| Compound | Symmetry | System | Theory | Result |
|---|---|---|---|---|
| GdAlO3 | Imma | (110) surface, ending in half a plane of GdO over O | r²SCAN | calculated gap at face 3.98 eV |
| SrZnNi(PO4)2(001) | P-1 | top layer Sr, then O, from the bulk band edges | r2SCAN+U | electron affinity 1.1 eV |